DFT results

When Br-doped ZnO (P63mc, 2.78% of O sites substituted, 1.2×10²¹ cm⁻³) (periodic array of neutral dopants, at the undoped r2SCAN lattice, no spin-orbit coupling) is calculated with HSE06 on r2SCAN geometries (remark: not checked against measurements), the Fermi level above the conduction band edge is 1.204 eV.
When rhombohedral InGaZnO4 (R3m) with Sn substituting for 25% of the Ga (3.1×10²¹ dopants per cm³) (crystal with Ga and Zn in separate layers, periodic array of neutral dopants, at the undoped r2SCAN lattice, no spin-orbit coupling) is calculated with LAK on r2SCAN geometries (remark: not checked against measurements; the Fermi level is uncertain), the Fermi level above the conduction band edge is 1.832 eV.
When rhombohedral InGaZnO4 (R3m) with W substituting for 11.1% of the Ga (1.4×10²¹ dopants per cm³) (crystal with Ga and Zn in separate layers, periodic array of neutral dopants, at the undoped r2SCAN lattice, site symmetry m, no spin-orbit coupling) is calculated with TASK on r2SCAN geometries (remark: not checked against measurements; another form is close in energy, and other methods may prefer it), the Fermi level above the conduction band edge is 1.181 eV.
We ran HSE06 on r2SCAN geometries on Si3Ge (space group P-4m2) with 12.5% of the Ge atoms replaced by As (1.5×10²¹ cm⁻³) (ordered alloy, periodic array of neutral dopants, at the undoped r2SCAN lattice, no spin-orbit coupling) (remark: not checked against measurements) and found that its Fermi level above the conduction band edge (undoped host with as many electrons in rigid bands) is 0.540 eV and its density of states at the Fermi level (undoped host with as many electrons in rigid bands) is 6.8e+21 per eV per cm³.
We ran LAK on r2SCAN geometries on SiC (polytype 3C, space group F-43m, dopant Sb, Si-site dopant occupancy 6.25%, concentration 3.0×10²¹ cm⁻³) (periodic array of neutral dopants, at the undoped r2SCAN lattice, no spin-orbit coupling) (remark: not checked against measurements) and found that its Fermi level above the conduction band edge is 0.930 eV.
We ran r2SCAN on R3m-structured InGaZnO4 with 7.7×10²⁰ Ti atoms per cubic centimeter in place of 6.25% of its Ga atoms (crystal with Ga and Zn in separate layers, periodic array of neutral dopants, at the undoped r2SCAN lattice, no spin-orbit coupling) (remark: not checked against measurements) and found that its Fermi level above the conduction band edge (undoped host with as many electrons in jellium) is 1.003 eV.
When ZnO (space group P6_3mc) doped with 8.8×10²⁰ cm⁻³ of Ge replacing 2.08% of the Zn atoms (periodic array of neutral dopants, at the undoped r2SCAN lattice, no spin-orbit coupling) is calculated with LAK on r2SCAN geometries (remark: not checked against measurements), the Fermi level above the conduction band edge (undoped host with as many electrons in rigid bands) is 1.437 eV and the density of states at the Fermi level (undoped host with as many electrons in rigid bands) is 2.6e+21 per eV per cm³.
When In2O3 (Ia-3) with H on 4.17% of the O sites (1.9×10²¹ cm⁻³) (periodic array of neutral dopants, at the undoped r2SCAN lattice, no spin-orbit coupling) is calculated with HSE06 on r2SCAN geometries (remark: not checked against measurements), the Fermi level above the conduction band edge (undoped host with as many electrons in rigid bands) is 1.708 eV and the density of states at the Fermi level (undoped host with as many electrons in rigid bands) is 2.3e+21 per eV per cm³.
We ran TASK on r2SCAN geometries on R3m-structured InGaZnO4 with 7.7×10²⁰ W atoms per cubic centimeter in place of 6.25% of its In atoms (crystal with Ga and Zn in separate layers, periodic array of neutral dopants, at the undoped r2SCAN lattice, site symmetry 3m, no spin-orbit coupling) (remark: not checked against measurements; dopant states pin the Fermi level, so the carrier count is an estimate) and found that its Fermi level above the conduction band edge (undoped host with as many electrons in rigid bands) is 0.410 eV and its density of states at the Fermi level (undoped host with as many electrons in rigid bands) is 7.7e+20 per eV per cm³.
When SiGe (F-43m) with 6.25% of the Si atoms replaced by Sb (1.5×10²¹ cm⁻³) (ordered alloy, periodic array of neutral dopants, at the undoped r2SCAN lattice, no spin-orbit coupling) is calculated with LAK on r2SCAN geometries (remark: not checked against measurements), the Fermi level above the conduction band edge (undoped host with as many electrons in rigid bands) is 0.348 eV and the density of states at the Fermi level (undoped host with as many electrons in rigid bands) is 7e+21 per eV per cm³.
When SnO2 (P42/mnm) doped on the Sn site at an atomic ratio Sb/(Sb + Sn) = 3.12% (8.6×10²⁰ cm⁻³) (periodic array of neutral dopants, at the undoped r2SCAN lattice, no spin-orbit coupling) is calculated with HSE06 on r2SCAN geometries (remark: not checked against measurements), the Fermi level above the conduction band edge is 1.143 eV.
When heavily arsenic-doped 3C-SiC (F-43m) with 1.56% carbon-site substitution (7.6×10²⁰ cm⁻³) (periodic array of neutral dopants, at the undoped r2SCAN lattice, no spin-orbit coupling) is calculated with HSE06 on r2SCAN geometries (remark: not checked against measurements), the Fermi level above the conduction band edge (undoped host with as many electrons in rigid bands) is 0.431 eV and the density of states at the Fermi level (undoped host with as many electrons in rigid bands) is 2.8e+21 per eV per cm³.
We ran LAK on r2SCAN geometries on heavily tellurium-doped 3C-SiC (F-43m) with 0.926% silicon-site substitution (4.5×10²⁰ cm⁻³) (periodic array of neutral dopants, at the undoped r2SCAN lattice, no spin-orbit coupling) (remark: not checked against measurements) and found that its Fermi level above the conduction band edge (undoped host with as many electrons in rigid bands) is 0.455 eV and its density of states at the Fermi level (undoped host with as many electrons in rigid bands) is 3.2e+21 per eV per cm³.
We ran r2SCAN on GaAs (F-43m) with Sn on 3.12% of the Ga sites (6.9×10²⁰ cm⁻³) (periodic array of neutral dopants, at the undoped r2SCAN lattice, no spin-orbit coupling) (remark: not checked against measurements) and found that its Fermi level above the conduction band edge (undoped host with as many electrons in rigid bands) is 0.747 eV and its density of states at the Fermi level (undoped host with as many electrons in rigid bands) is 3.3e+21 per eV per cm³.
We ran LAK on r2SCAN geometries on Nb-doped β-Ga2O3 (C2/m, 8.33% of Ga sites substituted, 3.2×10²¹ cm⁻³) (periodic array of neutral dopants, site beside 6 O, at the undoped r2SCAN lattice, site symmetry m, no spin-orbit coupling) (remark: not checked against measurements; dopant states pin the Fermi level, so the carrier count is an estimate) and found that its Fermi level above the conduction band edge is 0.472 eV.
When ZnO (P63mc) with Hf on 2.08% of the Zn sites (8.8×10²⁰ cm⁻³) (periodic array of neutral dopants, at the undoped r2SCAN lattice, no spin-orbit coupling) is calculated with LAK on r2SCAN geometries (remark: not checked against measurements), the Fermi level above the conduction band edge is 1.415 eV.